DFT results

- InGaZnO4 in a low-density amorphous state at 5.53 g/cm³, In atom (bonded to 5 O; 2.86 Å from the defect) at an O vacancy holding two H (charge +2; as one H on metal and a hydroxyl; the missing O was bonded to 2 In, 1 Ga and 1 Zn; nearest metals Ga at 1.7 Å, Zn at 2.0 Å, In at 2.6 Å, In at 2.9 Å and Ga at 3.1 Å): HSE06 on r2SCAN geometries (remark: such values missed their lab check, which had only other elements; a learned potential made the glass) ¹¹⁵In quadrupolar coupling constant C_Q 217 MHz